compound; symmetry; case; theory; remark; result
Fe6In2Pb3Sn; Imm2; under 9 GPa; MACE-MPA-0 (machine-learned potential); not the ground state; atomic volume 17.8 Å3/atom
AlIn7Sb8; Pmm2; -; r2SCAN-L; doubtful: it includes the strain energy of another functional's geometry; ΔEf 0.01 eV atom⁻¹
CoRhScSi2; C2; +1% uniaxial deformation along [100], cell otherwise fixed; r²SCAN; -; calculated band-gap energy 0.00 eV
Co2NiPdRu4; Amm2; -; HSE06; -; "density of states within about 0.2 eV of the Fermi energy 0.522 states/eV per atom; spin polarization near the Fermi level 23.87 %; maximum spin magnetic moment on a single atom 2.160 μ_B"